1. AsI6Sb (R3), nanosheet, 1L: HSE06@PBE electron affinity χ 3.69 eV
2. GdCl3 (P63/m), (0001) surface, 4.0 Å film: GGA-PBEsol electron affinity χ 5.33 eV
3. GeO4Si(0 0 1) surface (P2/c), 7.0 Å thin film: r²SCAN electron affinity χ 3.99 eV
4. wurtzite InP (P63mc), (10-10) surface, 14.2 Å film: GGA-PBE electron affinity χ 3.83 eV [experiment: InP (F-43m): electron affinity 4.38 eV (p-type)]